Task: estimate the PBEsol result for Ga substituting for Sn (site 2 of 2) in Pd15AgSn4 [P4/mmm] (1 in 8).
Answer: mean density of states in a window of roughly ±0.4 eV centred on EF 0.696 states/eV per atom

Q: What does GAM give for Br(Se) (next to 2 Ti and 1 Zr) in a sheet of HfZrTi2Se8 (sublattice concentration 1/32) (remark: doubtful: it includes the strain energy of another functional's geometry)?
A: The substitutional energy is -0.9 eV.

Q: What does rVV10 give for neutral V(Fe) (10-fold site) in Fe3GeTe2 [P63/mmc] (supercell size: 36 atoms)?
A: The mean outward relaxation of the nearest neighbours around the defect is -0.006 Å and the largest displacement magnitude among host-lattice atoms is 0.115 Å.

Task: estimate the PBEsol result for a (10-11)-oriented Cr2Pd2C surface [R-3m] (7.2 Å thick layer) (remark: doubtful).
Answer: calculated band gap Eg 0.0 eV

Task: estimate the PBEsol result for HfTiPd4Al2 [P-6m2].
Answer: mean density of states in a window of roughly ±0.4 eV centred on EF 0.605 states/eV per atom

Q: What does HSE06 give for a (010)-oriented Y5HfN6 surface [C2/m] (5.1 Å thick layer)?
A: The mean density of states in a window of roughly ±0.2 eV centred on EF is 0.181 states/eV per atom.

Task: estimate the rev-vdW-DF2 result for a sheet of HfTaNb2S8 [C2/m] (layer number N = 1).
Answer: mean density of states in a window of roughly ±0.2 eV centred on EF 0.382 states/eV per atom

Q: What does PBEsol give for CoPtCu2 [I4/mmm]?
A: The mean density of states in a window of roughly ±0.2 eV centred on EF is 1.382 states/eV per atom, the average electron speed at the Fermi level is 2.266 10⁵ m/s, the spin polarization P close to the Fermi level is -75.24 % and the max. atomic spin moment ms is 1.705 μ_B.

Q: What does PBEsol give for IrO2 [Pa-3]?
A: The mean density of states in a window of roughly ±0.4 eV centred on EF is 0.613 states/eV per atom.

Task: estimate the MS-PBEl result for MgRh3In2 [P-3m1].
Answer: mean density of states in a window of roughly ±0.2 eV centred on EF 0.251 states/eV per atom

Q: What does r2SCAN give for a (010)-oriented BeZn2S3 surface [Imm2] (16.5 Å thick layer)?
A: The EA is 2.9 eV.

Q: What does vdW-DF-cx give for Mg(Zn) (next to 4 Ru and 8 Zn) in RuAg2Zn5 [C2/m] (sublattice concentration 1/20) (remark: doubtful: it includes the strain energy of another functional's geometry)?
A: The substitutional energy is 0.2 eV.

Q: What does r²SCAN+SOC give for a (001)-oriented NbRu6Al5 surface [Immm] (19.1 Å thick layer)?
A: The mean density of states in a window of roughly ±0.2 eV centred on EF is 0.677 states/eV per atom.

Q: What does r²SCAN+rVV10+SOC give for Au(Hg) in HgS [P42/mnm] (sublattice concentration 1/16)?
A: The substitutional energy is 1.4 eV.

Task: estimate the WC result for neutral Sc(i) in Sc3ZrO [Pm-3m] (35 atoms per supercell, pure elements as reference) (remark: doubtful: it includes the strain energy of another functional's geometry).
Answer: formation energy 3.2 eV

Task: estimate the HSE12s result for Pb(Al) in Y3Zn9Al2 [C2/m] (sublattice concentration 1/4).
Answer: mean density of states in a window of roughly ±0.4 eV centred on EF 0.374 states/eV per atom

Q: What does PBEsol give for Cd substituting for Mg (next to 4 Mg and 12 Zn) in Mg3TiZn8 [P3m1] (1 in 9)?
A: The mean density of states in a window of roughly ±0.4 eV centred on EF is 0.523 states/eV per atom.

Task: estimate the PBEsol result for a (11-20)-oriented Ru2CoAg surface [P3m1] (6.7 Å thick layer).
Answer: mean distance to the closest neighbouring atom 2.489 Å, slab thickness d between the centres of the outermost atoms 5.735 Å and smallest interatomic separation 2.311 Å

Q: What does mBEEF give for neutral V(Mg) in Mg3Y3IrPt2 [P31m] (27 atoms per supercell, pure elements as reference) (remark: doubtful: it includes the strain energy of another functional's geometry)?
A: The formation energy is 1.8 eV.

Q: What does LDA give for a (10-10)-oriented Y3RhIn2Al3 surface [P-62m] (12.3 Å thick layer)?
A: The vacuum work function is 3.7 eV.

Task: estimate the PBEsol result for Ta3W3Mo [R3m].
Answer: bulk modulus B0 266 GPa

Task: estimate the TASK result for Mg2Pt6B [Fm-3m].
Answer: mean density of states in a window of roughly ±0.4 eV centred on EF 0.460 states/eV per atom

Q: What does BEEF-vdW give for Al substituting for S in beta-GaS [P63/mmc] (1 in 16) (remark: doubtful: it includes the strain energy of another functional's geometry)?
A: The substitutional energy is 4.0 eV.

Task: estimate the LDA result for neutral V(O) (site 4 of 4) in SnGe3O8 [P2/m] (48 atoms per supercell, pure elements as reference) (remark: doubtful: it includes the strain energy of another functional's geometry).
Answer: formation energy 5.1 eV